DFT results

[r2SCAN+SOC] intermetallic RhInBi (No. 216): volume = 22.8 Å³/atom
[DFT-PBEsol] AgNbS3 (silver niobium sulfide) (No. 63): volume = 17.9 Å³/atom
[SevenNet-0 (machine-learned potential)] intermetallic Zr3NbBi (No. 12) (remark: doubtful: it relaxed to a cell whose proportions differ from the given one's by over 8%): volume = 23.3 Å³/atom
[DFT-r2SCAN] intermetallic Ti6Nb3Fe2Co (No. 65) (remark: doubtful): volume = 15.4 Å³/atom
[EAM (force field)] intermetallic Co3Cu4 (No. 146): volume = 11.5 Å³/atom
[SevenNet-l3i5 (machine-learned potential)] intermetallic CoPt2Ni4 (No. 160): volume = 12.6 Å³/atom
[DFT-PBEsol] TiTaNi2Al3Si (No. 25): volume = 14.0 Å³/atom
[SevenNet-0 (machine-learned potential)] InAlBSb3 (Cm): volume = 27.0 Å³/atom
[DFT-r2SCAN] La2Y2Al3Ga (P-4m2): volume = 25.3 Å³/atom
[PET-OMat-S (machine-learned potential)] Ca2MnV2O8 (C2/m): volume = 12.3 Å³/atom
[SevenNet-0 (machine-learned potential)] CaCoB (P4/nmm): volume = 17.5 Å³/atom
[DFT-r2SCAN] Zn2HgIn3P3S3 (Cm): volume = 23.8 Å³/atom